Simulation summary

SiC (space group C2), As substituting for C (site 2 of 3), 1 in 15
functional: PBE+D3
near-Fermi-level density of states (DOS, window half-width ≈ 0.4 eV): 0.115 states/eV per atom

cubic Laves phase HfZn2, neutral hafnium monovacancy (V_Hf), 24 atoms per supercell
functional: rev-vdW-DF2
remark: doubtful
near-Fermi-level density of states (DOS, window half-width ≈ 0.4 eV): 0.711 states/eV per atom

CoAuAl3 (space group P3m1)
functional: DFT (PBE)
near-Fermi-level density of states (DOS, window half-width ≈ 0.4 eV): 0.267 states/eV per atom

NaAlGe (space group P4/nmm), Hf substituting for Na, 25% Hf
functional: DFT (PBEsol)
near-Fermi-level density of states (DOS, window half-width ≈ 0.4 eV): 0.441 states/eV per atom

Ge2Pt5Ru2Si2 (space group P3m1)
functional: MS2
near-Fermi-level density of states (DOS, window half-width ≈ 0.4 eV): 0.462 states/eV per atom

C3NbTaTi (space group Cm), neutral tantalum on the titanium site (Ta_Ti), +0.75% biaxial strain in the (10-10) plane, 24-atom supercell
functional: DFT (LDA)
near-Fermi-level density of states (DOS, window half-width ≈ 0.4 eV): 0.323 states/eV per atom

NbS8TaW2 (space group Cmm2)
functional: DFT (PBEsol)
near-Fermi-level density of states (DOS, window half-width ≈ 0.4 eV): 0.442 states/eV per atom

In2NAs (space group R3m), under -2% of biaxial strain in the (0001) plane (on the ordered crystal's own axes)
functional: PW91
near-Fermi-level density of states (DOS, window half-width ≈ 0.4 eV): 0.206 states/eV per atom

β′-AgZn (space group Pm-3m)
functional: DFT (LDA)
remark: doubtful
near-Fermi-level density of states (DOS, window half-width ≈ 0.4 eV): 0.230 states/eV per atom

Al3Cu (space group P4/mmm), neutral aluminum on the copper site (Al_Cu), 32 atoms per supercell
functional: DFT (LDA)
remark: doubtful
near-Fermi-level density of states (DOS, window half-width ≈ 0.4 eV): 0.348 states/eV per atom

TaWS3Se (space group P3m1)
functional: DFT (r2SCAN)
remark: doubtful
near-Fermi-level density of states (DOS, window half-width ≈ 0.4 eV): 0.325 states/eV per atom

Mo2S8TaW (space group Pmm2)
functional: PBE+D3(BJ)
near-Fermi-level density of states (DOS, window half-width ≈ 0.4 eV): 0.217 states/eV per atom

C49 titanium disilicide (space group Cmcm), germanium replacing silicon (Ge_Si) (next to 4 Si and 4 Ti), x_Ge = 5%
functional: DFT (PBE)
near-Fermi-level density of states (DOS, window half-width ≈ 0.4 eV): 0.302 states/eV per atom

NbS4Ti (space group Cmmm)
functional: DFT (PBEsol)
near-Fermi-level density of states (DOS, window half-width ≈ 0.4 eV): 0.449 states/eV per atom

CGe3 (space group P3m1), neutral germanium monovacancy (V_Ge) (site 2 of 6), 32 atoms per supercell
functional: GFN1-xTB (tight binding)
near-Fermi-level density of states (DOS, window half-width ≈ 0.4 eV): 0.165 states/eV per atom

NbS4Sb (space group P-6m2), iodine replacing sulfur (I_S) (next to 3 Sb), site fraction 1/16
functional: rev-vdW-DF2
near-Fermi-level density of states (DOS, window half-width ≈ 0.4 eV): 0.564 states/eV per atom

YTi2Ga4 (space group I4/mmm), neutral H interstitial, 28-atom cell
functional: AM05
near-Fermi-level density of states (DOS, window half-width ≈ 0.4 eV): 0.704 states/eV per atom

MoNbS8W2 (space group P-6m2), neutral interstitial tungsten (W_i), 36 atoms per supercell
functional: GFN1-xTB (tight binding)
remark: doubtful: the cells may differ in a second way, such as a distortion that only some of them made, so their differences needn't come from the stated change
near-Fermi-level density of states (DOS, window half-width ≈ 0.4 eV): 0.423 states/eV per atom

GaInTe2 (space group Pm), neutral gallium monovacancy (V_Ga) (site 3 of 3), 24 atoms per supercell
functional: DFT (PBEsol)
remark: doubtful
near-Fermi-level density of states (DOS, window half-width ≈ 0.4 eV): 0.349 states/eV per atom

Sc2SeTe2 (space group P-6m2), neutral scandium monovacancy (V_Sc) (3-fold site), 35 atoms per supercell
functional: DFT (PBE)
remark: doubtful
near-Fermi-level density of states (DOS, window half-width ≈ 0.4 eV): 0.120 states/eV per atom

CsCl-type MgY
functional: DFT (PBE)
near-Fermi-level density of states (DOS, window half-width ≈ 0.4 eV): 1.055 states/eV per atom

orthorhombic PtSi (space group Pnma)
functional: DFT (LDA)
near-Fermi-level density of states (DOS, window half-width ≈ 0.4 eV): 0.245 states/eV per atom

CNNbZr (space group P4/mmm), neutral zirconium monovacancy (V_Zr), +3.6% biaxial epitaxial strain on (001) (ordered-phase indexing), 32-atom simulation cell
functional: DFT (PBEsol)
near-Fermi-level density of states (DOS, window half-width ≈ 0.4 eV): 0.362 states/eV per atom

A15 Nb3Ga (space group Pm-3n), W substituting for Nb, 1 in 24
functional: DFT (r2SCAN)
near-Fermi-level density of states (DOS, window half-width ≈ 0.4 eV): 1.153 states/eV per atom

AlRu2Ta (space group P4/mmm), zinc replacing aluminum (Zn_Al), site fraction 1/8
functional: DFT (r2SCAN)
near-Fermi-level density of states (DOS, window half-width ≈ 0.4 eV): 0.167 states/eV per atom

Ag3Li (space group Fmmm)
functional: DFT (LDA)
near-Fermi-level density of states (DOS, window half-width ≈ 0.4 eV): 0.280 states/eV per atom

BaLaMg4 (space group F-43m), neutral interstitial lanthanum (La_i), 24 atoms per supercell
functional: DFT (PBE)
near-Fermi-level density of states (DOS, window half-width ≈ 0.4 eV): 0.834 states/eV per atom

Ag3Cu2In (space group P-6m2)
functional: DFT (r2SCAN)
near-Fermi-level density of states (DOS, window half-width ≈ 0.4 eV): 0.275 states/eV per atom

HfN2Ti (space group P-3m1), carbon replacing nitrogen (C_N), x_C = 25%
functional: DFT (PBEsol)
near-Fermi-level density of states (DOS, window half-width ≈ 0.4 eV): 0.319 states/eV per atom

RbAu4In2 (space group I4/mcm), Sr substituting for Rb, 1 in 4
functional: DFT (PBEsol)
near-Fermi-level density of states (DOS, window half-width ≈ 0.4 eV): 0.344 states/eV per atom

face-centered cubic platinum
functional: DFT (PBEsol)
near-Fermi-level density of states (DOS, window half-width ≈ 0.4 eV): 1.474 states/eV per atom

CuSSe (space group Pmn2_1)
functional: PBE+D3(BJ)
near-Fermi-level density of states (DOS, window half-width ≈ 0.4 eV): 0.466 states/eV per atom